TASK predicts that interstitial O near the interface of SiO2 on Si(001) subjected to 1.5% biaxial tensile strain (located 5.1 Å inside the amorphous SiO2 layer from interface 2, coordinated by 1 O + 1 Si at charge 0 and by 2 Si at charge -2) (remark: one site in one model; one charge is only metastable; the defect moves or rebonds away from this site; its depth differs with its charge; the same calculation in HSE06 missed its lab check) has an energy of the 0/-1 charge transition level above the valence-band maximum of silicon of -0.27 eV.
HISS gives N on the Si site near the interface of Si3N4 on Si(001) (4.3 Å on the silicon side of interface no. 1) (remark: one site in one model; a metastable level in HSE06; the same calculation in HSE06 missed its lab check) an energy of the +1/0 charge transition level above the valence-band maximum of silicon of 1.33 eV and an energy of the 0/-1 charge transition level above the valence-band maximum of silicon of 1.19 eV.
TASK gives a Si vacancy near the interface of Si2N2O on Si(001) (3.5 Å into the Si from interface 1) (remark: one site in one model; one charge is only metastable; a broken-symmetry spin state; the same calculation in HSE06 missed its lab check) an energy of the +1/0 charge transition level above the valence-band maximum of silicon of -0.21 eV.
DFT (r2SCAN) gives an O vacancy near the interface of HfO2/SiO2 on Si(001) (model 2) (second SiO2/HfO2 interface (3), 0.1 Å into the amorphous SiO2, mixed site with 1 Hf and 1 Si bonds) (remark: one site in one model; a nearby site is lower; a lower state of another sort isn't counted; includes a wider rearrangement of the stack; not converged with the cell's size; the same calculation in HSE06 missed its lab check) an energy of the +2/0 charge transition level above the valence-band maximum of silicon of 0.26 eV.
HISS gives Hf on Si's site near the interface of HfO2 on Si(001) (8.1 Å into the Si from interface 2, the lower (001) face of Si against HfO2, at a site bonded to 4 Si) (remark: one site in one model; includes a wider rearrangement of the stack; its depth differs with its charge) an energy of the +2/0 charge transition level above the valence-band maximum of silicon of 0.01 eV.
DFT (r2SCAN) gives a vacancy on the Si site near the interface of the ZrO2/SiO2 layers on Si(001) (Si side of interface 1 (upper Si(001) face adjoining SiO2), depth 7.2 Å, site with 4 Si neighbors) (remark: one site in one model; one charge is only metastable; a nearby site is lower; a lower state of another sort isn't counted; the same calculation in HSE06 missed its lab check) an energy of the +2/+1 charge transition level above the valence-band maximum of silicon of -0.29 eV.
HISS gives a vacancy on the Si site near the interface of the Hf0.5Zr0.5O2/SiO2 layers on Si(001) (Si side of interface 1 (upper Si(001) face adjoining SiO2), depth 1.7 Å, site with 4 Si neighbors) (remark: one site in one model; a metastable level in HSE06; a nearby site is lower; a lower state of another sort isn't counted; the defect moves or rebonds away from this site; includes a wider rearrangement of the stack; the same calculation in HSE06 missed its lab check) an energy of the +2/+1 charge transition level above the valence-band maximum of silicon of 0.01 eV and an energy of the +1/0 charge transition level above the valence-band maximum of silicon of 0.16 eV.
hybrid DFT (HSE06) predicts that interstitial H near the interface of Al2O3 on Si(001) (0.8 Å into the Si from interface 1, the upper (001) face of Si against Al2O3, bonded to 1 O at charge +1, bonded to 1 Si at charge -1) (remark: one site in one model; one charge is only metastable; its rebonding leaves an atom further out short of a bond; its depth differs with its charge; this method missed its lab check) has an energy of the +1/-1 charge transition level above the valence-band maximum of silicon of 1.30 eV, a distance of the (+1/-1) trap level below E_C of Si of -0.17 eV, a (+1/-1) charge transition level above the a-Al2O3 VBM of 3.48 eV and a (+1/-1) charge transition level below the CBM of amorphous Al2O3 of 1.95 eV.
hybrid DFT (HSE06) predicts that a regular Si-Si bond with added S near the interface of Si4O5N2 on Si(001) (0.1 Å into the amorphous Si4O5N2 from interface 2) (remark: one site in one model; a metastable level; the passivant doesn't stay bonded at the defect; includes a wider rearrangement of the stack; this method missed its lab check) has an energy of the -1/-2 charge transition level above the valence-band maximum of silicon of 1.01 eV.